crystal & space group & case & functional & remark & result \\
\hline
Cu4As & I4/m & - & HSE06 & - & density of electronic states g(E) within roughly 0.2 eV on either side of the Fermi level 0.231 states/eV per atom \\
orthorhombic TiSi (titanium silicide) & Cmcm, orthorhombic & (010) surface plane, film thickness 18.6 Å & HSE12s & - & electron work function 3.5 eV \\
rhombohedral GaIn4Te3Se2 & R-3m, rhombohedral & (11-20) surface plane, film thickness 8.4 Å & HISS & - & density of electronic states g(E) within roughly 0.2 eV on either side of the Fermi level 0.204 states/eV per atom \\
CrPt4Ni3 & C2/m & Au substituting for Ni (next to 4 Ni and 8 Pt), 1 in 12 & r2SCAN+rVV10 & - & density of electronic states g(E) within roughly 0.4 eV on either side of the Fermi level 0.885 states/eV per atom; DOS spin polarization near E_F -21.99 %; total magnetic moment per cell 24.36 μB; maximum site-projected spin moment 2.859 μB \\
Na3Ag2AuC6 & C2/m & - & HSE06 & - & mean Ag–neighbor distance (2 nearest neighbors) 2.046 Å \\
CsCl-type InRh & Pm-3m, cubic & Ru_In defect, substitution level 1/16 & r2SCAN & doubtful & substitution energy E_sub 2.0 eV \\
Ga3NPSb & Cm & (010) surface, 7.5 Å film & HSE06 & - & calculated direct band gap 2.005 eV \\
hexagonal intermetallic Nb2CuZn3 & P63/mmc, hexagonal & Vac_Cu⁰ defect, calculated in a cell of 36 atoms & optB88-vdW & - & density of electronic states g(E) within roughly 0.4 eV on either side of the Fermi level 0.868 states/eV per atom \\
V9W4 & R-3m & neutral W vacancy (16-fold site), 52-atom cell, V-rich & HSE06 & doubtful: it includes the strain energy of another functional's geometry & energy of formation 6.4 eV \\
orthorhombic Al2In3P2As3 & Imm2, orthorhombic & (100) surface plane, film thickness 6.2 Å & PBEsol & - & surface energy per unit area 0.7 J m⁻² \\
NbVO5 & C2 & neutral O vacancy (site 1 of 6), 28-atom cell, from the pure elements & vdW-DF2 & - & energy of formation 5.0 eV \\
Li2BaSrSb2 & P-3m1 & (11-20) surface, 4.8 Å film & PBEsol & - & CBM depth below vacuum 2.4 eV \\
intermetallic BaSrIn & - & (110)-oriented film, ~14 Å thick, outermost Ba replaced by Na & PBEsol & - & average distance from each atom to its closest neighbor 3.397 Å; vertical distance between the top and bottom atoms 11.31 Å; nearest-neighbour distance from a substitution site to the rest of the slab 3.383 Å \\
orthorhombic intermetallic Sc2Ni2Zn & Immm, orthorhombic & (010) surface plane, film thickness 5.1 Å & r2SCAN & - & average distance from each atom to its closest neighbor 2.378 Å; distance between the top and bottom atomic planes of the slab 4.483 Å; minimum nearest-neighbour distance 2.204 Å \\
IrCu3 & P4/nmm & - & r2SCAN & - & E_form 0.0 eV per atom \\
Mg3CdAsSe2I & P1 & - & PET-OMat-S (machine-learned potential) & - & compression modulus 35 GPa \\